Q: What does a search for surface states (r2SCAN) give for SrGa4O7 (P63/m) (face: (1 0 0))?
A: The calculated part of the gap that surface states fill is 0.49 eV, the calculated reach of filled surface states into the gap is 0.45 eV and the calculated reach of empty surface states into the gap is 0.04 eV.

Q: What does a search for surface states (r2SCAN+rVV10) give for Si2O3Cl2 (I-42d, No. 122)?
A: The calculated part of the gap that surface states fill is 0.07 eV, the calculated reach of filled surface states into the gap is 0.07 eV and the calculated reach of empty surface states into the gap is 0.00 eV.

Task: estimate the a search for surface states (r2SCAN+rVV10) result for orthorhombic Ca3AsN (remark: may differ on a face or cut of like energy).
Answer: calculated part of the gap that surface states fill 0.60 eV, calculated reach of filled surface states into the gap 0.00 eV and calculated reach of empty surface states into the gap 0.60 eV

Task: estimate the a search for surface states (r2SCAN) result for SiO(SO4) (C2/c).
Answer: calculated part of the gap that surface states fill 0.53 eV, calculated reach of filled surface states into the gap 0.47 eV and calculated reach of empty surface states into the gap 0.06 eV

Task: estimate the a search for surface states (r2SCAN) result for Y2Si3O9 (P63/mcm, No. 193) (remark: may differ on a face or cut of like energy).
Answer: calculated part of the gap that surface states fill 0.64 eV, calculated reach of filled surface states into the gap 0.64 eV and calculated reach of empty surface states into the gap 0.00 eV

Q: What does a search for surface states (r2SCAN) give for Be4TeS3 (Pmn21, No. 31) (remark: may differ on a face or cut of like energy)?
A: The calculated part of the gap that surface states fill is 0.34 eV, the calculated reach of filled surface states into the gap is 0.16 eV and the calculated reach of empty surface states into the gap is 0.18 eV.

Q: What does a search for surface states (r2SCAN) give for TmAgSe2 (Pnma, No. 62) (remark: may differ on a face or cut of like energy; 4f levels left out)?
A: The calculated part of the gap that surface states fill is 0.05 eV, the calculated reach of filled surface states into the gap is 0.05 eV and the calculated reach of empty surface states into the gap is 0.00 eV.

Q: What does a search for surface states (r2SCAN) give for SbO(AsO4) (P212121, No. 19) (face: (1 1 0))?
A: The calculated part of the gap that surface states fill is 2.82 eV.

Task: estimate the a search for surface states (r2SCAN) result for Ga2Si2O7 (P21/c, No. 14) (remark: may differ on a face or cut of like energy; a learned potential puts a cut that couldn't be used 0.24 J/m² lower).
Answer: calculated part of the gap that surface states fill 0.35 eV, calculated reach of filled surface states into the gap 0.35 eV and calculated reach of empty surface states into the gap 0.00 eV

Q: What does a search for surface states (r2SCAN+rVV10) give for AgBe2AlTe4 (I-4, No. 82)?
A: The calculated part of the gap that surface states fill is 0.41 eV, the calculated reach of filled surface states into the gap is 0.00 eV and the calculated reach of empty surface states into the gap is 0.41 eV.

Q: What does a search for surface states (r2SCAN) give for ZnP2 (Pna21, No. 33)?
A: The calculated part of the gap that surface states fill is 0.00 eV, the calculated reach of filled surface states into the gap is 0.00 eV and the calculated reach of empty surface states into the gap is 0.00 eV.

Task: estimate the a search for surface states (r2SCAN) result for MgBe3TeSe3 (Pmn21) (face: (1 0 0), atoms: as cut).
Answer: calculated part of the gap that surface states fill 0.60 eV, calculated reach of filled surface states into the gap 0.00 eV and calculated reach of empty surface states into the gap 0.60 eV

Q: What does a search for surface states (r2SCAN+rVV10) give for YInS2 (R-3m, No. 166)?
A: The calculated part of the gap that surface states fill is 0.00 eV, the calculated reach of filled surface states into the gap is 0.00 eV and the calculated reach of empty surface states into the gap is 0.00 eV.

Task: estimate the a search for surface states (r2SCAN+rVV10) result for In2Se2S (I41md, No. 109).
Answer: calculated part of the gap that surface states fill 1.82 eV

Task: estimate the a search for surface states (r2SCAN) result for MgBeTe2 (Pna21, No. 33) (remark: may differ on a face or cut of like energy).
Answer: calculated part of the gap that surface states fill 0.02 eV, calculated reach of filled surface states into the gap 0.00 eV and calculated reach of empty surface states into the gap 0.02 eV

Q: What does a search for surface states (r2SCAN) give for Al2Ge2O7 (Fdd2, No. 43)?
A: The calculated part of the gap that surface states fill is 0.44 eV, the calculated reach of filled surface states into the gap is 0.44 eV and the calculated reach of empty surface states into the gap is 0.00 eV.

Q: What does a search for surface states (r2SCAN) give for CuAlSeS (I212121, No. 24) (remark: may differ on a face or cut of like energy)?
A: The calculated part of the gap that surface states fill is 0.00 eV, the calculated reach of filled surface states into the gap is 0.00 eV and the calculated reach of empty surface states into the gap is 0.00 eV.

Q: What does a search for surface states (r2SCAN+rVV10) give for Mg6ZnAlSbTe7 (Pm, No. 6) (remark: may differ on a face or cut of like energy; a learned potential puts a cut that couldn't be used 0.07 J/m² lower)?
A: The calculated part of the gap that surface states fill is 0.32 eV, the calculated reach of filled surface states into the gap is 0.08 eV and the calculated reach of empty surface states into the gap is 0.24 eV.

Task: estimate the a search for surface states (r2SCAN) result for Ga2Si3O9 (P-1, No. 2) (remark: may differ on a face or cut of like energy).
Answer: calculated part of the gap that surface states fill 1.17 eV, calculated reach of filled surface states into the gap 0.39 eV and calculated reach of empty surface states into the gap 0.78 eV

Q: What does a search for surface states (r2SCAN) give for SrSO4 (P21/c, No. 14) (face: (1 1 0))?
A: The calculated part of the gap that surface states fill is 0.51 eV, the calculated reach of filled surface states into the gap is 0.26 eV and the calculated reach of empty surface states into the gap is 0.24 eV.

Q: What does a search for surface states (r2SCAN) give for LaInS2 (R-3m, No. 166)?
A: The calculated part of the gap that surface states fill is 0.10 eV, the calculated reach of filled surface states into the gap is 0.00 eV and the calculated reach of empty surface states into the gap is 0.10 eV.

Q: What does a search for surface states (r2SCAN) give for BeSi4O9 (Ccc2)?
A: The calculated part of the gap that surface states fill is 0.50 eV, the calculated reach of filled surface states into the gap is 0.37 eV and the calculated reach of empty surface states into the gap is 0.13 eV.

Task: estimate the a search for surface states (r2SCAN+rVV10) result for AlAs.
Answer: calculated part of the gap that surface states fill 0.47 eV, calculated reach of filled surface states into the gap 0.00 eV and calculated reach of empty surface states into the gap 0.47 eV

Task: estimate the a search for surface states (r2SCAN+rVV10) result for CaAg2Sn2Cl8 (Pnn2).
Answer: calculated part of the gap that surface states fill 0.00 eV, calculated reach of filled surface states into the gap 0.00 eV and calculated reach of empty surface states into the gap 0.00 eV

Task: estimate the a search for surface states (r2SCAN) result for ZnHfN2 (P3m1).
Answer: calculated part of the gap that surface states fill 0.21 eV, calculated reach of filled surface states into the gap 0.00 eV and calculated reach of empty surface states into the gap 0.21 eV

Q: What does a search for surface states (r2SCAN) give for BeGeN2 (Pna21, No. 33) (remark: may differ on a face or cut of like energy)?
A: The calculated part of the gap that surface states fill is 1.11 eV, the calculated reach of filled surface states into the gap is 0.15 eV and the calculated reach of empty surface states into the gap is 0.95 eV.

Q: What does a search for surface states (r2SCAN) give for GaSiHS (Pnma)?
A: The calculated part of the gap that surface states fill is 1.03 eV, the calculated reach of filled surface states into the gap is 0.82 eV and the calculated reach of empty surface states into the gap is 0.21 eV.

Q: What does a search for surface states (r2SCAN+rVV10) give for MgBe3Te2Se2 (Pmn21, No. 31) (remark: may differ on a face or cut of like energy)?
A: The calculated part of the gap that surface states fill is 0.11 eV, the calculated reach of filled surface states into the gap is 0.00 eV and the calculated reach of empty surface states into the gap is 0.11 eV.